DFT results

Formula & Symmetry & Method & Width of the photon-energy range with hyperbolic dispersion [eV] & avg. Im ε$_{inter}$ for λ from 800 to 2500 nm \\
\hline
Y$_{2}$MgRh$_{3}$Ge$_{4}$ & No. 115 & DFT (r2SCAN) & 0.00 & 35 \\
Pd$_{8}$Cu & No. 139 & DFT (r2SCAN) & 0.00 & 46 \\
WNi$_{12}$Sn$_{3}$ & No. 123 & DFT (r2SCAN) & 0.00 & 57 \\
Y2NiGa3 & Pmm2 & DFT (r2SCAN) & 0.00 & 29 \\